With Meep, on r²SCAN with the gap of G0W0 from r²SCAN, we obtain for Ti3PbO7 (P2_1/m) (gap: G0W0, wavelength: 532, pitch: 239, height: 266) an efficiency of a flat lens's zone at 532 nm of 48.9 %.

With Meep, on r²SCAN with the gap of HSE06, we obtain for Bi2Ti4O11 (C2/m) an efficiency of a flat lens's zone at 532 nm of 56.6 %.

With Meep, on r²SCAN with the gap of G0W0 from r²SCAN, we obtain for wolframite-type TaInO4 (gap: G0W0, wavelength: 532, pitch: 239, height: 266) an efficiency of a flat lens's zone at 532 nm of 29.4 %.

With Meep, on r²SCAN with the gap of HSE06, we obtain for Ba2GeS4 (Pnma) an efficiency of a flat lens's zone at 532 nm of 46.7 %.

Calculations on ZnBa2Si2O7 (C2/c) with Meep, on r²SCAN with the gap of HSE06 yield an efficiency of a flat lens's zone at 532 nm of 13.5 %.

Calculations on tetragonal Nb2Bi2PbO9 with Meep, on r²SCAN with the gap of HSE06 yield an efficiency of a flat lens's zone at 532 nm of 62.6 %.

Calculations on TeO3 (R-3c) with Meep, on r²SCAN+rVV10 with the gap of HSE06 yield an efficiency of a flat lens's zone at 532 nm of 34.7 %.

Calculations on Pb2ZrS4 (Pbam) with Meep, on r²SCAN with the gap of HSE06 yield an efficiency of a flat lens's zone at 532 nm of 38.9 %.

Calculations on BaZnO2 (P3121) with Meep, on r²SCAN with the gap of HSE06 yield an efficiency of a flat lens's zone at 532 nm of 23 %.

With Meep, on r²SCAN with the gap of HSE06, we obtain for Ba3Sb2O (Pbam) an efficiency of a flat lens's zone at 532 nm of 19 %.